otherwise H-passivated Si(001)-2×1 surface with Ge as the topmost atomic layer, reaction SiH2* → Si* + H2(g) (elimination from an adsorbed fragment; the group's H leaves with one of its own H atoms) bridging neighbouring atoms of two dimers in one row (Ge and Ge), 2.36 nm² surface cell by r2SCAN+rVV10 (remark: not checked against measurements) => activation barrier 1.99 eV, reverse activation energy from the adsorbed products 0.78 eV
beta-Si$_3$N$_4$ (0001) surface, 6.0 NH$_2$/nm² + 6.0 NH/nm², reaction N-Ta(NtBu)(NEt2)2* + NH3 → N-Ta(NtBu)(NH2)(NEt2)* + HNEt2 (co-reactant's ligand exchange; following N-H* + Ta(NtBu)(NEt2)3 → N-Ta(NtBu)(NEt2)2* + HNEt2; the grafted Ta is bonded to one NH of the surface), 1.50 nm² surface cell by rev-vdW-DF2//r2SCAN+rVV10 (remark: r2SCAN+rVV10 missed its lab check on barriers) => activation barrier from the adsorbed state 1.01 eV, transition state energy with respect to the isolated reactants 0.52 eV, reverse activation energy from the adsorbed products 0.34 eV, overall energy barrier including desorption (largest rise from any state to a later one) 1.01 eV
bare monoclinic HfO2(-111), reaction ZrCl4 → ZrCl3* + Cl* (dissociative adsorption), 1.31 nm² cell by HSE06-D3(BJ)//r2SCAN+rVV10 (remark: r2SCAN+rVV10 missed its lab check on barriers) => activation barrier from the adsorbed state 0.47 eV, transition state energy with respect to the isolated reactants -3.29 eV, activation energy of the reverse reaction 0.17 eV
clean Si(001)-2×1, reaction 2 P (top layer) → P2(g) + a dimer vacancy (desorption of a group V dimer) at the two atoms of one dimer (bare P and bare P), 2.36 nm² cell by r2SCAN+rVV10 (remark: not checked against measurements; a spin crossing wasn't calculated; its electronic state is in doubt; no saddle was found) => activation barrier 5.07 eV
α-cristobalite SiO$_2$(101) with 4.9 Q3 silanols (single Si-OH) per nm², reaction O-SiMe3* + O3 → O-SiMe2(OOOMe)* (oxidant's insertion; following O-H* + SiMe3(NMe2) → O-SiMe3* + HNMe2; the grafted Si is bonded to one O of the surface), 1.63 nm² surface cell by r2SCAN+rVV10 (remark: not checked against measurements; one determinant describes ozone poorly) => activation barrier from the adsorbed state 0.98 eV, transition state energy with respect to the isolated reactants 0.61 eV, activation energy of the reverse reaction 3.76 eV, effective energy barrier (largest climb from any state to any later state on the path) 0.98 eV
H-terminated Si(110) except at the reaction site, reaction SiH3Cl(g) → SiH2Cl* + H* (dissociative adsorption) at two bonded surface atoms (bare Si and bare Si), 1.25 nm² surface cell by HSE06-D3(BJ)//r2SCAN+rVV10 with a CCSD(T) cluster correction (remark: r2SCAN+rVV10 missed its lab check on barriers) => activation barrier from the adsorbed state 0.28 eV, transition state energy with respect to the isolated reactants -0.11 eV, activation energy of the reverse reaction 2.32 eV, effective energy barrier (largest climb from any state to any later state on the path) 0.28 eV
amorphous TiO2 with 4.1 OH per nm², carrying the product of O-H* + MoF6 → O-MoF5* + HF (with that O pulled off the surface in the product's settled form), reaction MoOF5* + H2 → MoHF5(OH)*, 1.46 nm² supercell by r2SCAN+rVV10 (remark: not checked against measurements; one patch of a glass that a learned potential made; the precursor's own reaction is doubtful; the reference surface relaxed to a lower form) => E$_a$ from the adsorbed state 2.18 eV, TS energy relative to separated reactants 2.15 eV, reaction energy with the products still adsorbed and the surface annealed, referenced to the separated reactants 0.94 eV
OH-terminated wz-CoO(0001), 5.7 bridge-bonded OH per nm², a model for cobalt's native oxide, reaction Hf(OiPr)4 → Hf(OiPr)3* + OiPr* (Hf(OiPr)4 = tetraisopropoxohafnium), 1.40 nm² supercell by optB88-vdW//r2SCAN+rVV10 (remark: r2SCAN+rVV10 missed its lab check on barriers; includes a rearrangement of the surface; the saddle may be that of another motion; this method nearly closes the oxide's gap) => E$_a$ from the adsorbed state 0.88 eV
bare Cu(111), reaction MoO2Cl* → MoO2* + Cl* (further dissociation; following MoO2Cl2 → MoO2Cl* + Cl*; the grafted Mo is bonded to three Cu of the surface), 0.88 nm² cell by rev-vdW-DF2//r2SCAN+rVV10 (remark: not checked against measurements) => activation barrier 1.16 eV, activation energy of the reverse reaction 0.29 eV
β-phase ZrF$_4$(100), ligand transfer F* + Si(CH3)4 → CH3* + SiF(CH3)3, which hands CH3 to a top Zr atom (originally bonded to 6 F), 1.54 nm² surface cell by rev-vdW-DF2//r2SCAN+rVV10 (remark: r2SCAN+rVV10 missed its lab check on barriers; a lower path may exist) => intrinsic activation energy (relative to the adsorbed reactant) 1.49 eV, TS energy relative to separated reactants 1.13 eV, reverse activation energy from the adsorbed products 1.11 eV, overall barrier including desorption (largest rise from any state to a later one) 1.49 eV
B/P co-doped amorphous silica (3 B and 2 P per 14 Si, Si$_{28}$B$_6$P$_4$O$_{75}$ supercell), reaction P=O + H2O → P(OH)-OH of one molecule with one P=O bond, at one 1.45 Å bond picked as typical, with the attacked P bonded to O at 1.45, O at 1.57, O at 1.57 and O at 1.58 Å, and the double bond's O to P at 1.45 Å, the 1st of 2 such by rev-vdW-DF2 on r2SCAN+rVV10 geometries (remark: barely checked against measurements; the glass is a bond-switching model; other bonds change too; probably about 0.2 eV too low, to judge by coupled cluster on molecules; includes the molecule's move from another atom, where it may react more easily) => activation energy E$_a$ from the lowest-energy pre-reaction state at the bond 1.35 eV
clean Si(001)-(2×1) with one subsurface As atom just below the reaction site, reaction AsH3(g) → AsH2* + H* (dissociative adsorption) at the two atoms of one dimer (bare Si and bare Si), 2.36 nm² surface cell by rev-vdW-DF2//r2SCAN+rVV10 (remark: r2SCAN+rVV10 missed its lab check on barriers) => activation barrier from the adsorbed state 0.63 eV, transition state energy with respect to the isolated reactants -0.20 eV, activation energy of the reverse reaction 1.91 eV
Ge(001)-(2×1):H at an in-plane strain of −1.5%, reaction H* + H* → H2(g) (recombinative desorption) at the two atoms of one dimer (Ge-H and Ge-H), 2.48 nm² surface cell by RPBE//r2SCAN+rVV10 (remark: r2SCAN+rVV10 missed its lab check on barriers) => activation barrier 1.95 eV, reverse activation energy from the adsorbed products 1.09 eV
bare TiN(100) surface, reaction C6H6N* + H2 → aniline + H* at a full inhibitor layer of aniline (bound by aniline → C6H6N* + ½ H2; 4.5 per nm²), 1.78 nm² supercell by r2SCAN+rVV10 (remark: this method missed its lab check on layers' densities and losses) => E$_a$ from the adsorbed state 0.49 eV, TS energy relative to separated reactants 0.24 eV, final-state energy with products adsorbed, relative to reactants at infinite separation -0.02 eV, reaction energy from the separated reactants to the separated products 1.66 eV, gaseous product desorption energy 1.68 eV
NiAl(110) surface carrying 1.1 Cl atoms per nm² on its terrace, etch step *AlCl + *Cl → AlCl2(g) (the Al is an adatom, and takes Cl from the terrace), 0.92 nm² surface cell by r2SCAN+rVV10 (remark: not checked against measurements; a higher saddle may lie on the way) => activation barrier 0.13 eV, reverse activation energy from the adsorbed products 0.47 eV
otherwise H-covered Si(001)-2×1, with one Sn atom just under the site, reaction Si2H6(g) → SiH3* + SiH3* (dissociative adsorption) at the two atoms of one dimer (bare Si and bare Si), 2.36 nm² cell by rev-vdW-DF2//r2SCAN+rVV10 (remark: r2SCAN+rVV10 missed its lab check on barriers) => activation barrier from the adsorbed state 0.59 eV, transition state energy with respect to the isolated reactants 0.14 eV, activation energy of the reverse reaction 2.55 eV, effective energy barrier (largest climb from any state to any later state on the path) 0.59 eV
hydroxylated β-Ga2O3(010), with 5.8 terminal OH and 5.8 bridging OH per nm², reaction O-H* + HfCl4 → O-HfCl3* + HCl (first ligand exchange), 1.37 nm² cell by r2SCAN+rVV10 (remark: this method missed its lab check on barriers; a higher saddle may lie on the way) => activation barrier from the adsorbed state 1.60 eV, transition state energy with respect to the isolated reactants -0.97 eV, reverse activation energy from the adsorbed products 0.01 eV, overall energy barrier including desorption (largest rise from any state to a later one) 1.81 eV
hydroxylated (0001) surface of α-Al$_2$O$_3$ with a bridging OH density of 15.3 nm⁻², reaction O-H* + O-GaEt2* → (O)2GaEt* + C2H6 (later ligand exchange; following O-H* + GaEt3 → O-GaEt2* + C2H6; the grafted Ga is bonded to one O and one OH of the surface), 1.37 nm² surface cell by ωB97M-V//r2SCAN+rVV10 (remark: r2SCAN+rVV10 missed its lab check on barriers) => activation barrier 1.24 eV, reverse activation energy from the adsorbed products 1.76 eV
clean SrO-terminated (001) surface of tetragonal SrTiO$_3$, etch step CH2F2(g) → CH2F (on 1 O and 1 Sr) + F (on 2 Sr) (CH2F2 breaking its C-F bond), 1.21 nm² surface cell by ωB97M-V//r2SCAN+rVV10 (remark: not checked against measurements) => intrinsic activation energy (relative to the adsorbed reactant) 2.13 eV, TS energy relative to separated reactants 1.59 eV, activation energy of the reverse reaction 3.92 eV
Cu$_2$O(100) with 5.6 bridging OH/nm² (model of native copper oxide), reaction Hf(NEtMe)4 → Hf(NEtMe)3* + NEtMe* (with further changes of bonds; Hf(NEtMe)4 = tetrakis(ethylmethylamido)hafnium), 1.43 nm² supercell by rev-vdW-DF2//r2SCAN+rVV10 (remark: r2SCAN+rVV10 missed its lab check on barriers; a higher saddle may lie on the way; an unconfirmed saddle) => E$_a$ from the adsorbed state 0.50 eV, TS energy relative to separated reactants -0.62 eV
OH-terminated a-MoO$_3$ (4.1 OH/nm²) as a model for molybdenum native oxide, reaction O-H* + MoO2(acac)2 → O-MoO2(acac)* + Hacac (MoO2(acac)2 = bis(acetylacetonato)dioxomolybdenum), 1.46 nm² supercell by HSE06-D3(BJ)//r2SCAN+rVV10 (remark: r2SCAN+rVV10 missed its lab check on barriers; from a constrained structure, not a true saddle; one patch of a glass that a learned potential made) => E$_a$ from the adsorbed state 1.50 eV, TS energy relative to separated reactants -0.18 eV
4H-polytype SiC(11$\bar{2}$0) covered by H, reaction SiHCl(g) + H* → SiH2Cl* (insertion in a surface bond) at a surface Si atom, 1.07 nm² surface cell by HSE06-D3(BJ)//r2SCAN+rVV10 (remark: not checked against measurements) => activation barrier from the adsorbed state 0.34 eV, transition state energy with respect to the isolated reactants -0.63 eV, activation energy of the reverse reaction 1.66 eV
H-containing amorphous SiBCN (8 at.% H, simulated as Si$_{28}$B$_{24}$N$_{54}$C$_8$H$_{10}$), reaction Si-C + H2 → Si-H + H-C of one molecule with one Si-C bond, via the lowest-energy TS located among the bonds studied by PBE0-D3(BJ) on r2SCAN+rVV10 geometries (remark: barely checked against measurements; the glass is a bond-switching model; this glass's gap and easiest reactions may be those of defects; probably about 0.2 eV too low, to judge by coupled cluster on molecules; the attacked bond doesn't fully break) => activation energy E$_a$ from the lowest-energy pre-reaction state at the bond 0.95 eV
monoclinic ZrO$_2$($\bar{1}$11), hydroxylated (4.5 bridging OH per nm²), reaction O-H* + Mo(NMe2)4 → O-Mo(NMe2)3* + HNMe2 (Mo(NMe2)4 = tetrakis(dimethylamido)molybdenum), 1.33 nm² supercell by r2SCAN+rVV10 (remark: this method missed its lab check on barriers; a lower path may exist; includes a rearrangement of the surface; its electronic state is in doubt) => E$_a$ from the adsorbed state 0.69 eV
bare WC(0001), ending in W, reaction Hf(NMe2)4 → Hf(NMe2)3* + NMe2* (Hf(NMe2)4 = tetrakis(dimethylamido)hafnium), 0.88 nm² cell by optB88-vdW//r2SCAN+rVV10 (remark: r2SCAN+rVV10 missed its lab check on barriers; crowded by its periodic images) => E$_a$ from the adsorbed state 0.99 eV, TS energy relative to separated reactants -2.61 eV
amorphous WO$_3$ slab with a surface OH density of 4.1 per nm², modeling the native oxide on tungsten, reaction Ru(cymene)(chd) → Ru(cymene)* + chd (Ru(cymene)(chd) = (1,3-cyclohexadiene)(p-cymene)ruthenium), 1.46 nm² supercell by r2SCAN+rVV10 (remark: this method missed its lab check on barriers; a lower path may exist; an electron probably moves on adsorption; from a constrained structure, not a true saddle; one patch of a glass that a learned potential made; the adsorbed molecule is an ion) => E$_a$ from the adsorbed state 2.02 eV
GaN(0001) with co-adsorbed H on surrounding sites, reaction AlCl3(g) + NH2* → NH(AlCl2)* + HCl(g) (exchange with a surface group; the two bonds swap partners) at a surface Ga atom, H on 3 of every 4 surface atoms, including a neighbouring Ga, 1.05 nm² slab cell by ωB97M-V//r2SCAN+rVV10 (remark: not checked against measurements; no saddle was found; the surface rearranged as it relaxed) => activation barrier from the adsorbed state 2.28 eV, overall energy barrier including desorption (largest rise from any state to a later one) 2.28 eV
clean W(110) surface, reaction SiMe2(nBu)(NMe2) → SiMe2(nBu)* + NMe2* (SiMe2(nBu)(NMe2) = butyl(dimethylamino)dimethylsilane), 1.13 nm² supercell by RPBE//r2SCAN+rVV10 (remark: r2SCAN+rVV10 missed its lab check on barriers; a lower path may exist; crowded by its periodic images) => E$_a$ from the adsorbed state 0.99 eV, TS energy relative to separated reactants 1.73 eV
amorphous ZrSiO4, reaction Si-O + H2O → Si-OH + H-O of one molecule with one Si-O bond, at one 1.64 Å bond picked as typical, with the attacked Si bonded to 4 O, and the leaving O to 1 Si and 2 Zr at angles of 113° and 132° to the bond by r2SCAN on r2SCAN+rVV10 geometries (remark: barely checked against measurements; a learned potential made the glass; other bonds change too; probably about 0.2 eV too low, to judge by coupled cluster on molecules; the search is unsure in glasses with a metal; the highest of 3 saddles; the H passes by way of another atom; includes the molecule's move from another atom, where it may react more easily; a higher saddle may lie on the way) => activation energy E$_a$ from the lowest-energy pre-reaction state at the bond 2.09 eV
amorphous Al$_2$SiO$_5$ network, reaction Si-O + NH3 → Si-NH2 + H-O of one molecule with one Si-O bond, one representative 1.57 Å Si–O bond in a 162° Si–O–Al linkage, with 4 O ligands on the attacked Si and 1 Si and 1 Al on the leaving O by r2SCAN+rVV10 (remark: barely checked against measurements; a learned potential made the glass; other bonds change too; probably about 0.2 eV too low, to judge by coupled cluster on molecules; the search is unsure in glasses with a metal; includes the molecule's move from another atom, where it may react more easily; the attacked bond doesn't fully break) => activation energy E$_a$ from the lowest-energy pre-reaction state at the bond 3.80 eV
adsorbate-free (010) face of NiSi (Miller indices referred to the Pnma cell with b shortest), reaction BuSH → SBu* + H* (by S-H scission; BuSH = butanethiol), 1.13 nm² supercell by rev-vdW-DF2//r2SCAN+rVV10 (remark: r2SCAN+rVV10 missed its lab check on barriers; the slab has a lower form) => E$_a$ from the adsorbed state 0.04 eV, TS energy relative to separated reactants -1.13 eV
amorphous SiN:H network in which H makes up 20% of the atoms (Si$_{44}$N$_{62}$H$_{26}$ cell), reaction Si-N + H2O → Si-OH + H-N of one molecule with one Si-N bond, one representative bond, d(Si–N) = 1.8 Å, forming ∠Si–N–Si = 113° and 140°, attacked Si bound to 4 N, leaving N to 3 Si by r2SCAN+rVV10 (remark: barely checked against measurements; the glass is a bond-switching model; probably about 0.2 eV too low, to judge by coupled cluster on molecules; the attacked bond doesn't fully break) => activation energy E$_a$ from the lowest-energy pre-reaction state at the bond 2.22 eV